Calculated properties

Task: estimate the PET-OMat-S (machine-learned potential) result for Zr2HgAl (space group I4/mmm).
Answer: G_H 32.43 GPa, Hill Young's modulus E_H 87.74 GPa, energy difference ΔE with respect to the P4/mmm phase 31.17 meV per atom, Poisson's ratio from the Hill-averaged bulk and shear moduli 0.353, longitudinal wave velocity of the polycrystalline aggregate 4.130 km/s and transverse acoustic velocity v_T in polycrystalline form 1.970 km/s